According to r2SCAN+rVV10, hexagonal NbTaNa₂Te₄ (space group P-6m2) has a ΔHf of -0.70 eV atom⁻¹.

According to r2SCAN+rVV10, the (011) surface of Te7O6F30 (space group P-1) has a surface energy of 0.16 J/m^2.

At the r2SCAN level, tetragonal AgPH₂ (space group I422) shows a density of 3.51 g cm⁻³, an energy relative to competing phases of 55 meV per atom and an energy of cohesion of 2.70 eV atom⁻¹.

At the r2SCAN+U level, SrMgVO5 (space group P212121) shows a cell volume per atom of 13.0 Å^3/atom.

According to r2SCAN, orthorhombic PtNa₂O₂ (space group Immm) has a calculated band gap of 1.98 eV.

According to r2SCAN, monoclinic In₂Si₂O₇ (space group P2₁/c) has an incompressibility of 157 GPa.

At the r2SCAN+rVV10 level, trigonal ScNi₂CuTe₈ (space group P-3m1) shows an elastic shear modulus of 23 GPa and a Young's modulus of elasticity of 61 GPa.

According to r2SCAN+rVV10, NaCaAlTeO6 (space group P312) has an incompressibility of 135 GPa.

At the r2SCAN+rVV10 level, a neutral Se-site vacancy in rhombohedral Cd₂Sr₃As₂Se₂ (space group R-3m) (Se-rich) shows a formation enthalpy of 5.19 eV.

At the HSEsol level, monoclinic Zr₂TeO₆ (space group P2₁/c) shows a calculated minimum vertical gap between the valence and conduction bands of 4.55 eV, a density of 6.09 g cm⁻³ and an energy relative to competing phases of 35 meV per atom.

At the r2SCAN level, orthorhombic Nb₂NaO₄ (space group Pnnm) shows an elastic shear modulus of 58 GPa and a Young's modulus of elasticity of 149 GPa.

At the r2SCAN level, orthorhombic Os₃Nd₂CaSi₉ (011) (space group Fmm2) shows a surface energy of 1.47 J/m^2.

At the r2SCAN level, tetragonal AlAuCd₂S₄ (102) (space group I-42m) shows a surface energy of 0.40 J/m^2.

At the r2SCAN level, Mo5Re (space group P21/m) shows a ΔHf of 0.03 eV atom⁻¹.

At the r2SCAN level, rhombohedral Hf₃Mg₂Li₂N₆ (space group R-3m) shows a density of 8.14 g cm⁻³, an energy relative to competing phases of 11 meV per atom and an energy of cohesion of 5.73 eV atom⁻¹.

At the r2SCAN level, PbHgCd4O4(BO3)2 (space group Pnma) shows a cell volume per atom of 12.9 Å^3/atom.

At the r2SCAN+U level, rhombohedral Ta₄Ni₅Ba₁₀O₃₀ (space group R-3m) shows a density of 6.91 g cm⁻³ and an energy relative to competing phases of 22 meV per atom.

According to r2SCAN, hexagonal AlNi₆Nb (space group P6₃/mmc) has a cell volume per atom of 11.5 Å^3/atom.

At the r2SCAN+rVV10 level, triclinic Al₂Ga₂ZnMgTe₂Se₆ (space group P1) shows an elastic shear modulus of 23 GPa and a Young's modulus of elasticity of 58 GPa.

At the r2SCAN level, rhombohedral In₁₁Ni₉Rb₂ (space group R-3m) shows a net magnetic moment μ of 0.00 μB/atom.

According to r2SCAN, monoclinic OsSiTe (21-1) (space group P2₁/c) has a surface energy of 1.19 J/m^2.

At the r2SCAN+rVV10 level, triclinic Sc₃₁As₁₀S₃₀ (space group P-1) shows an elongation ratio of the Wulff shape of 1.03, a Wulff shape flatness of 1.1, an area fraction of the dominant facet family in the Wulff shape of 25 %, an average surface energy γ_avg of the Wulff particle of 0.75 J/m^2, an energy of formation for a particle 5 nanometres in size of -1.877 eV atom⁻¹ and an equilibrium crystal shape (ECS) sphericity Ψ of 0.85.

At the r2SCAN level, trigonal Ta₂ZnBa₃O₉ (space group P-3m1) shows a cell volume per atom of 13.7 Å^3/atom.

At the HSE06 level, Sr4Al6O12Se (space group I-43m) shows a calculated band gap of 4.13 eV.